Crystal & Symmetry & System & Theory & Result \\
\hline
SrRu$_2$S$_4$O$_2$ & C2, no. 5 & -2% biaxial strain in the (001) plane & GGA-PBEsol & average DOS within approximately ±0.2 eV of the Fermi level 0.528 states/eV per atom; strain energy 7.278 meV atom⁻¹; mean biaxial stress (tension positive) -3.122 GPa \\
NbMoPtAl$_5$ & Pmm2, no. 25 & - & DFT-LDA & average DOS within approximately ±0.2 eV of the Fermi level 0.435 states/eV per atom \\